DFT results

* Th(PO4)I in Cmcm: r2SCAN+rVV10 bulk modulus 105 GPa
* O2-type lithium cobalt dioxide: HSE06 theoretical least direct gap 4.33 eV
* SrAlO(BO3) in P212121: r²SCAN magnetic moment 0.00 μB/atom
* Sr(OH)2·H2O in Cm: r2SCAN+rVV10, averaged at 300 K mean hole mass 6.98 mₑ